Computed values

* non-centrosymmetric orthorhombic Pca21 HfO2 co-substituted with N on 3.12% of the anion positions and F on 3.12% of the anion positions, stress-free, Hf32O60N2F2 cell, lowest unconstrained path found for polarization reversal in 32 formula units: r2SCAN (remark: not checked against measurements) ferroelectric switching barrier 66.2 meV per formula unit
* vacancy-compensated Ag-doped Pca2₁ Hf0.5Zr0.5O2, Ag on 6.25% of cation sites and vacancies on 4.69% of O sites, stress-free, one quasi-random Hf15Zr15Ag2O61 cell, lowest unconstrained path found for polarization reversal in 32 formula units: LDA (remark: not checked against measurements; its saddle is one of uniform reversal) ferroelectric switching barrier 14.1 meV per formula unit
* wurtzite GaN alloyed with Mg and Mo at 25% and 8.33% of the cation sites, respectively, stress-free, one quasi-random Ga32Mg12Mo4N48 cell, uniform polarization reversal through the layered hexagonal structure: r2SCAN+rVV10 (remark: not checked against measurements; an electronic state is unsure; a structure has almost no gap, so the k-mesh may be too coarse) ferroelectric switching barrier 254.8 meV per formula unit, relative energy of the reversed state (initial state = 0, dopants not redistributed) 18.3 meV per formula unit
* vacancy-compensated Mg-doped Pca2₁ Hf0.5Zr0.5O2, Mg on 3.12% of cation sites and vacancies on 1.56% of O sites, (001) film at +1% biaxial strain, one quasi-random Zr16Hf15MgO63 cell, uniform polarization reversal with oxygen crossing the cation planes, through Pbcm: r2SCAN (remark: not checked against measurements) ferroelectric switching barrier 161.5 meV per formula unit, relative energy of the reversed state (initial state = 0, dopants not redistributed) 0.6 meV per formula unit, c-axis spontaneous polarization, half the polarization change on switching 69.0 μC/cm²
* vacancy-compensated Ho-doped Pca2₁ HfO2, Ho on 12.5% of cation sites and vacancies on 3.12% of O sites, stress-free, one quasi-random Hf28Ho4O62 cell, lowest unconstrained path found for polarization reversal in 32 formula units: HSE06 on r2SCAN+rVV10 geometries (remark: not checked against measurements; its saddle is one of uniform reversal) ferroelectric switching barrier 34.1 meV per formula unit
* Sn-substituted Pca2₁ Hf0.5Zr0.5O2, 6.25% of cation sites, (111) film at +2% biaxial strain, one quasi-random Hf15Zr15Sn2O64 cell, uniform polarization reversal with oxygen crossing the cation planes, through Pbcm: HSE06 on r2SCAN+rVV10 geometries (remark: not checked against measurements) ferroelectric switching barrier 204.4 meV per formula unit
* wurtzite Al0.67Sc0.33N with Mg on 4.17% of the cation sites and Si on 4.17% of the cation sites, stress-free, one quasi-random Al28Sc16Si2Mg2N48 cell, lowest unconstrained path found for polarization reversal in 48 formula units: HSE06 on r2SCAN+rVV10 geometries (remark: not checked against measurements) ferroelectric switching barrier 59.7 meV per formula unit
* vacancy-compensated Ca-doped Pca2₁ Hf0.75Zr0.25O2, Ca on 6.25% of cation sites and vacancies on 3.12% of O sites, stress-free, one quasi-random Hf23Zr7Ca2O62 cell, uniform polarization reversal with the polar and spacer layers swapping roles: PBEsol (remark: not checked against measurements) ferroelectric switching barrier 60.9 meV per formula unit, relative energy of the reversed state (initial state = 0, dopants not redistributed) 45.5 meV per formula unit, c-axis spontaneous polarization, half the polarization change on switching 46.9 μC/cm²